V2N (space group P-31m, #162), palladium diffusing by the vacancy mechanism, on V's site, paired with a vacancy of V by RPBE on r²SCAN geometries (remark: not checked against measurements; activation energies built on it missed their lab check) => migration energy for three-dimensional diffusion 2.62 eV, E_saddle,max (solute hops) − E_min (solute–vacancy pair) 0.83 eV
the reaction SiCl2* → SiCl* + Cl* on Si-terminated Mo3Si(110) precovered with 8.9 C per nm², 1.35 nm² cell by RPBE//rev-vdW-DF2 (remark: not checked against measurements; the surface itself rearranges; an adsorbed state may be short-lived; the layer rearranges into a higher form than its reference, and a lower one may exist; may include a further rebuilding of the surface) => reaction energy with each species adsorbed separately -0.43 eV